First-principles data

According to hybrid DFT (HSE06), tungsten on the hafnium site in ordered Hf₀.₅Zr₀.₅O₂ (No. 7) (polar orthorhombic phase, Hf and Zr in alternate (001) planes, charge 0, spin 1, about C1 symmetry, nucleus: O with 1 W at 2.09 Å, 2 Zr at 2.16 to 2.27 Å and 1 Hf at 2.23 Å, 2.09 Å from the atom with the most spin) has an oxygen-17 hyperfine interaction tensor eigenvalue closest to zero of 0.24 MHz, a ¹⁷O principal hyperfine coupling constant (middle by magnitude) of -1.98 MHz, a principal component of A(¹⁷O) with the largest absolute value of 5.16 MHz and a core correction A1c to the ¹⁷O Fermi-contact hyperfine coupling of 1.43 MHz. According to r²SCAN ΔSCF on r²SCAN+rVV10 geometries, a surface O atom (bonded to 2 Hf, and to Zr of the adsorbate; 0.1 Å below the adsorbate-free surface's top heavy atom) beside reacted Zr(NMe2)4 (turned into C8H26N4Zr (with H2 from the slab, on O)) on (001)-oriented monoclinic HfO₂ after surface hydroxylation (7.6 × 10¹⁴ OH/cm² in bridging sites) (adsorbed at an areal density of 0.95/nm²) (remark: its lab check passed, but had no case like this; other products may be lower) has a binding energy Eb of the oxygen 1s level with respect to the vacuum level of the surface without adsorbates (calibrated to one measured line) of 535.36 eV, a ΔEB(O 1s) relative to the substrate line of 0.06 eV, an O 1s XPS shift due to initial-state effects, measured from the substrate's own peak of 0.08 eV and an O 1s XPS shift due to final-state effects, measured from the substrate's own peak of -0.02 eV.